At the r2SCAN + SOC level, orthorhombic Nb₅B₆ in Cmmm (with the a axis shorter than b) (remark: not checked against measurements) shows a ballistic-limit conductance per cross-sectional area, current crossing the (001) plane of 0.561 ×10¹⁵ S/m², a ballistic-limit conductance per cross-sectional area, current crossing the (100) plane of 0.621 ×10¹⁵ S/m², a ballistic-limit conductance per cross-sectional area, current crossing the (010) plane of 0.576 ×10¹⁵ S/m², a ballistic-limit conductance per cross-sectional area, current crossing the (110) plane of 0.622 ×10¹⁵ S/m², a ballistic-limit conductance per cross-sectional area, current crossing the (101) plane of 0.579 ×10¹⁵ S/m² and a ballistic-limit conductance per cross-sectional area, current crossing the (011) plane of 0.561 ×10¹⁵ S/m². According to r2SCAN, orthorhombic YCoGe₂ in Cmcm (remark: not checked against measurements) has a ballistic-limit conductance per cross-sectional area, current crossing the (111) plane of 0.650 ×10¹⁵ S/m² and an orientation-averaged ballistic conductance per unit area of 0.554 ×10¹⁵ S/m². According to RPBE, orthorhombic LiRh₃ in Imm2 (remark: not checked against measurements) has a ballistic-limit conductance per cross-sectional area, current crossing the (111) plane of 1.26 ×10¹⁵ S/m² and an orientation-averaged ballistic conductance per unit area of 1.11 ×10¹⁵ S/m². At the RPBE level, orthorhombic Ca₂Pt₂Cd in Immm (remark: not checked against measurements) shows a ballistic-limit conductance per cross-sectional area, current crossing the (111) plane of 0.531 ×10¹⁵ S/m² and an orientation-averaged ballistic conductance per unit area of 0.494 ×10¹⁵ S/m². According to r2SCAN, orthorhombic LuPdGe in Imm2 (r2SCAN structure, axes a < c < b) has a ballistic-limit conductance per cross-sectional area, current crossing the (111) plane of 0.371 ×10¹⁵ S/m². At the RPBE level, Lu2Ni2Al in Immm (remark: not checked against measurements) shows a ballistic-limit conductance per cross-sectional area, current crossing the (111) plane of 0.603 ×10¹⁵ S/m² and an orientation-averaged ballistic conductance per unit area of 0.559 ×10¹⁵ S/m². At the HSE06 level, CaAg2 in Imma (remark: not checked against measurements) shows a ballistic-limit conductance per cross-sectional area, current crossing the (111) plane of 0.546 ×10¹⁵ S/m² and an orientation-averaged ballistic conductance per unit area of 0.509 ×10¹⁵ S/m².